Q: What does SCAN+rVV10 give for C4Te6 [#14]?
A: The atomic volume is 27 Å^3/atom.

Q: What does r2SCAN0 give for tetragonal CsReO4 [#141] (6 GPa)?
A: The theoretical band gap is 6.7 eV.